DFT results

| Compound | Space group | Case | Theory | Remark | Result |
|---|---|---|---|---|---|
| wurtzite GaN doped with 8.33% Sc on the cation sites | - | (0001) epitaxial film, biaxial strain of +2%, alloy modelled by one Ga44Sc4N48 SQS, spatially uniform P reversal passing through hexagonal BN-like layers | DFT (PBEsol) | the same calculation in r2SCAN+rVV10 missed its lab check; real films switch at far lower fields | intrinsic switching field from the maximum slope of the energy path, forward 31.5 MV/cm; intrinsic coercive field from max. dE/dP along the path, backward switching 31.5 MV/cm |
| surface reaction CH2C(C)CHC(ads) → CH2CCHC(ads) + C(ads) on oxygen-covered Ru(0001) (9.8 O atoms/nm²) | - | cell cross-section 1.02 nm^2 | harmonic transition-state theory on optB88-vdW//rev-vdW-DF2 | the same calculation in rev-vdW-DF2 missed its lab check on clean surfaces' barriers; the layer rearranges into a higher form than its reference, and a lower one may exist; the barrier may be too high, as the path starts above the reactants' lowest state | decadic logarithm of the forward rate coefficient in s⁻¹ at 200 °C -7.9; decadic logarithm of the forward rate coefficient in s⁻¹ at 300 °C -4.2; decadic logarithm of the forward rate coefficient in s⁻¹ at 400 °C -1.6; log10(k_rev/s⁻¹) at 300 °C, per site at unit coverages 4.8 |
| non-crystalline InGaZnO4 | - | Ga atom (neighbours O at 1.88, 1.92, 1.97 and 2.05 Å; H at 1.63 Å; nearest metal Zn at 2.97 Å; 1.63 Å from the defect) at an O vacancy holding one H (charge -1; as H on metal; the missing O was bonded to 2 Ga and 1 Zn; nearest metals In at 2.0 Å, In at 2.1 Å, In at 2.4 Å, Ga at 2.8 Å and Ga at 3.5 Å) | HSE06 on r2SCAN geometries | such values missed their lab check; a learned potential made the glass; it may ionize in a larger cell; metals trap two of the electrons, and in HSE06 such forms are almost never as stable as charge +1 | ⁷¹Ga C_Q -26.1 MHz; quadrupolar asymmetry parameter η_Q 0.29 |
| low quartz (silicon dioxide) | - | Hf-O pair (Hf_Si–O_i), defect charge 0, C1 point symmetry | RPBE at r2SCAN's lattice | - | d(O–O) at the defect 1.566 Å |
| InCl3 + HI → InCl2I + HCl (gas-phase protonolysis) | - | - | transition-state theory with Eckart tunneling on ωB97M-V//ωB97X-D3(BJ) | this method missed its lab check on rates; overstated, as the saddle lies below the reactants | log10 of the high-pressure-limit rate constant (cm³ molecule⁻¹ s⁻¹) at 100 °C -12.1; log10 of the high-pressure-limit rate constant (cm³ molecule⁻¹ s⁻¹) at 200 °C -12.3; log10 of the high-pressure-limit rate constant (cm³ molecule⁻¹ s⁻¹) at 300 °C -12.4; log10 of the high-pressure-limit rate constant (cm³ molecule⁻¹ s⁻¹) at 400 °C -12.4 |
| polar o-ZrO2 co-doped with cation-site Y (12.5%) and anion-site F (6.25%) | - | zero stress, single Zr28Y4O60F4 SQS, homogeneous polarization switching via Pbcm, O ions crossing the cation planes | HSE06 on r2SCAN+rVV10 geometries | not checked against measurements | polarization reversal barrier 155.7 meV per formula unit |
| gas-phase reaction Si(CH3)3(OCH3) + cyclo[OSiH2OSiH2] → Si(CH3)3(OSiH2OSiH2OCH3) | - | second reactant: a molecular model of a siloxane ring of two Si; surface modeled: silica | ωB97M-V//ωB97X-D3(BJ) | - | Eckart transmission coefficient for the highest-energy transition state at 100 °C 1; Eckart transmission coefficient for the highest-energy transition state at 200 °C 1; Eckart transmission coefficient for the highest-energy transition state at 300 °C 1; Eckart transmission coefficient for the highest-energy transition state at 400 °C 1 |
| Li2CdSn | Fm-3m | structure optimized with r2SCAN | DFT (r2SCAN) | the lattice has imaginary phonons at 295 K in one or more functionals | resistivity–mean free path product, constant-λ approximation 12.3 ×10⁻¹⁶ Ω m² |
| perovskite SrTiO3 with 4 Ca for Sr in 8 formula units | - | one quasi-random cell, (110) film clamped to the lattice of SrRuO3, space group Pm, pseudocubic axes a ≤ b | DFT-LDA | the same calculation in r2SCAN+rVV10 missed its lab check; the perovskite cell's tilts and polarity may come from its cation order; functionals give different space groups; for one orientation of the dopants; the cell is polar, so this may be a frozen ferroelectric's response; r2SCAN+rVV10 missed a lab check of how strain shifts anatase's soft mode; omits the quantum motion that keeps real SrTiO3 non-polar | soft TO mode frequency for E ∥ a 49 cm^-1; soft-mode frequency (E ∥ b) 72 cm^-1; soft phonon frequency for polarization along c 65 cm^-1; relative contribution of the soft mode to the lattice dielectric constant along a 0.61; proportion of the ionic dielectric response along b arising from the soft phonon 0.15; soft-mode share of the c-axis lattice permittivity 0.88 |
| vapor-phase reaction of the acetylacetonate complex Rh(acac) with SiH2Cl2 yielding RhH(SiHCl2)(acac) | - | acac: acetylacetonate | PBE0-D3(BJ)//ωB97X-D3(BJ) | the same calculation in ωB97M-V missed its lab check on activation energies; a ground state's spin is unsure | TS enthalpy at 298 K relative to separated reactants (singlet pathway, step 2 of 2) -197.7 kJ mol⁻¹ |
| reaction Mo(C2H4)(CO)5(g) + e⁻ → Mo(C2H4)(CO)4⁻(g) + CO(g) | - | - | ωB97M-V//ωB97X-D3(BJ) | not checked against measurements | thermochemical threshold E_th(0 K) -0.06 eV |
| HZO | P-1 | Hf-site Ge, ordered compound, μ_i set to the pure elements | rev-vdW-DF2 with HSE06 band edges | not checked against measurements | midgap formation energy 6.81 eV; preferred defect charge q with the electron chemical potential at mid-gap 0.00 e |
| Σ75 (7-51)[11-2] symmetric tilt grain boundary in fcc Al | - | - | DFT (r2SCAN) | - | minimum Al–Al separation 2.63 Å |
| [Ni(C3H6NO3)(H2O)4]+ in aqueous media | - | octahedral, triplet, ligand bound by 1 amine N and 1 carboxyl O, protonated at alcohol O; ligand, in any protonation state: L-serinate | B3LYP-D4/C-PCM with no outer waters | - | r(Ni–O_carboxyl) 2.033 Å; Ni–N(amine) bond length 2.074 Å; r_min(Ni–O_water) 2.103 Å; Ni–H2O bond length (max) 2.128 Å |
| Si at the Σ3 (111)[1-10] symmetric tilt grain boundary in fcc Ir | - | most stable site, one solute atom per 0.77 nm² | DFT (r2SCAN) | - | shortest Si-Ir distance from the solute 2.67 Å; Bader partial charge of the Si impurity atom 1.03 e; Si solute Voronoi volume 13.8 Å3 |
| the reaction cyclo[C(CH2CH3)(SiI2)CHCHCHCH]* → (EtCp)* + SiI2* on Si-terminated CoSi2(111) | - | - | rev-vdW-DF2 | - | d(C–Si) at the transition state for the bond being cleaved 2.77 Å; imaginary frequency of the transition state (magnitude, rigid slab) 100 cm^-1; Q_ads^TS (Bader, net) -1.18 e; ZPVE correction to the forward barrier height -0.04 eV |